Compound; Symmetry; Case; Method; Remark; Result
(101̄0) face of AlN whose topmost Al atoms each carry one NH₂ and whose topmost N atoms each carry one H; -; band of the N-H stretch of NH bonded to three Al (one mode per cell) at the reacting site after the step N-H* + N-Hf(NH2)3* → (N)2Hf(NH2)2* + NH3 (earlier: HfCl4 binds at N-H and loses Cl as HCl, then NH3 replaces the grafted group's Cl with NH2, releasing HCl (three times)), slab model with a cell area of 0.9 nm²; r2SCAN+rVV10; "not checked against measurements; the product may have lower forms"; IR intensity per cell with the field normal to the surface 10 km/mol
clean Mo(110) surface; -; "surface Mo atom (bonded to H and 10 Mo; level with the adsorbate-free surface's top heavy atom; one of 2 alike) beside the adsorbed product of the step AlHMe2 → AlMe2* + H*, at a coverage of 0.89/nm²"; r2SCAN on r2SCAN+rVV10 geometries; the product may have lower forms; "Bader charge on Mo in the ground state 0.08 e; final-state partial charge on Mo from Bader analysis, including the charge of the core hole -0.36 e; initial-state ΔBE(Mo 3d5/2) range across like atoms (max − min) 0.11 eV"
4H-SiC; P63mc; Ti on Si's site next to interstitial C, 4H polytype, charge +2, on the Si site with 4 C at 1.88 to 1.89 Å and the C site with 4 Si at 1.89 Å; r2SCAN; "such values missed their lab check; the frozen core may make Si's shifts 10 to 20% too large"; "initial-state Si 2p core-level binding energy shift relative to the pristine crystal for an atom 2.8 Å from the defect center 1.21 eV; initial-state Si 2p core-level binding energy shift relative to the pristine crystal for an atom 2.9 Å from the defect center 0.62 eV; initial-state Si 2p core-level binding-energy shift relative to the perfect crystal, averaged over 2 atoms 3.2 Å from the defect center 1.09 eV; initial-state Si 2p core-level binding-energy shift relative to the perfect crystal, averaged over 2 atoms 3.3 Å from the defect center 0.84 eV; initial-state Si 2p core-level binding energy shift relative to the pristine crystal for an atom 3.6 Å from the defect center 0.88 eV; initial-state Si 2p core-level binding energy shift relative to the pristine crystal for an atom 5.3 Å from the defect center 1.01 eV"
P21/c monoclinic phase of ZrO₂ with Er dopants at 6.25% of cation sites and charge-neutralizing O vacancies at 1.56% of sites; -; Zr₃₀Er₂O₆₃ SQS supercell, one configuration, matched to the polar phase's (001) plane at 0% biaxial strain, own lowest-energy orientation; LDA; not checked against measurements; ΔE relative to the polar Pca2_1 film -23.9 meV per formula unit
Na₂Si₂O₅ with an amorphous structure; -; one H2O molecule, at one cell's bottleneck, in a ring of 4 Na, 2 Si and 6 O atoms, centred 1.45 Å from the nearest atom of the undisturbed glass, closest contact H to O 1.53 Å, at the transition state; r2SCAN+rVV10; "a learned potential made the glass; bonds of the glass change; for the intact gas, which may also react with the glass; a lower path may be missing"; "7th highest guest harmonic frequency in the frozen-host approximation 320 cm-1; 8th highest guest harmonic frequency in the frozen-host approximation 220 cm-1"
Si(111), with one OH on each top Si atom; -; reaction O-H* + InMe3 → O-InMe2* + CH4 (first ligand exchange), computational cell spanning 1.15 nm^2; transition-state theory on HSE06-D3(BJ)//r2SCAN+rVV10; r2SCAN+rVV10 missed its lab check on barriers; "common logarithm of the rate coefficient in s⁻¹ for reaction from the adsorbed state at T = 300 °C 7.4; common logarithm of the rate coefficient in s⁻¹ for reaction from the adsorbed state at T = 400 °C 8.1"
niobium(IV) carbide; #225; interstitial vanadium diffusion; PBEsol on r2SCAN geometries; "not checked against measurements; the ideal crystal is unstable in this method"; "3D migration barrier 0.94 eV; transition-state solution energy of V, highest saddle, vs. elemental bulk V 7.42 eV"
decomposition of adsorbed SiH₃Cl to adsorbed SiH₂Cl and adsorbed H on silicon-terminated Mo₃Si(110) with 8.9 preadsorbed silicon atoms per square nanometer; -; periodic surface cell of 1.35 square nanometres; rev-vdW-DF2; not checked against measurements; reaction energy for separately adsorbed reactants and products -0.92 eV
reaction Sc(N(CH3)2)3* → Sc(N(CH3)2)2* + N(CH3)2* on Al/Sc-terminated Al3Sc(111) precovered with 10.3 H per nm²; -; periodic surface cell of 2.03 square nanometres; harmonic transition-state theory on r2SCAN+rVV10//rev-vdW-DF2; "the same calculation in rev-vdW-DF2 missed its lab check on clean surfaces' barriers; the surface itself rearranges; may be too fast, as any rise to the separated fragments isn't counted"; "log10 of the forward rate constant in s⁻¹ at 200 °C 1.7; log10 of the forward rate constant in s⁻¹ at 300 °C 3.5; log10 of the forward rate constant in s⁻¹ at 400 °C 4.8"
ScF3(100) at its fivefold site; -; reaction Sc* + 3 F* + 2 Hacnac(g) → Sc vacancy + ScF(acnac)2(g) + 2 HF(g) (acnac = 4-iminopent-2-en-2-olate) at a top Sc atom (originally bonded to 5 F), 1.62 nm² cell; r2SCAN+rVV10; "this method missed its lab check on which materials etch; includes a rearrangement of the surface; the vacancy's form may be peculiar to r2SCAN+rVV10"; ΔE_overall per atom removed 4.76 eV
HCOOH* dissociating to COOH* + H* on Ir(111) at 2.5 Me-amd/nm²; -; 1.61 nm² cell, Me-amd: N,N'-dimethylacetamidinate; harmonic transition-state theory on RPBE//rev-vdW-DF2; any barrier to entering the layer is left out; common logarithm of the reaction probability per surface collision from the gas phase at 300 °C, layer blocking not included -9.2
β-silicon nitride; -; Fe_Si defect, ground-state structure at each charge state q; HSE06; not checked against measurements; "relaxation volume for q = -2, E_F at the VBM 10.5 Å³; V_rel (q = -2, E_F = CBM) 6.1 Å³"
RuF5 adsorbed on Ru(0001) precovered with 7.9 CO per nm²; -; 1.02 nm² cell; rev-vdW-DF2; -; "shortest Ru-Ru bond length at the adsorbate/surface interface 2.53 Å; shortest F–Ru bond length between adsorbate and surface 2.11 Å; r_max(Ru–F), adsorbate-internal bonds 2.05 Å"
IrAl; Pm-3m; Ar trapped at a vacancy of Al; PBEsol on rescaled r2SCAN geometries; "not checked against measurements; the real crystal is probably full of vacancies, unlike this ideal one; the small cell strains the interstitial, raising its energy"; "log₁₀ c_v for 50% Ar trapping at 100 °C (c_v in vacancies per host atom) -98.9; log₁₀ c_v for 50% Ar trapping at 400 °C (c_v in vacancies per host atom) -54.6; log₁₀ c_v for 50% Ar trapping at 800 °C (c_v in vacancies per host atom) -34.0"
bare (001) surface of the monoclinic polymorph of ZrO₂; -; ordered monolayer of the sulfonic acid C8H18O3S (R-SO3H → RSO3* + H*, R = octyl, H* on a surface anion); BEEF-vdW on rev-vdW-DF2 geometries; "this kind of calculation missed its lab check; at one density or more, includes a rearrangement of the surface"; energetically most favourable coverage on a per-molecule basis, of 2.48 and 3.73 2.48 molecules/nm²
amorphous Ga-Zn oxide (Ga:Zn = 5:1); -; O atom (neighbours Ga at 1.84 Å (which has 4 O), Ga at 1.92 Å (5 O), Ga at 1.97 Å (5 O)), defect-free, quenched sample 3, rearranged to a lower form, 1 eV broadening, energy scale calibrated to ZnO's measured peak; r2SCAN with half a core hole; "not checked against measurements; a learned potential made the glass"; peak photoabsorption cross section in the single-peaked O K-edge spectrum 1.29 Mb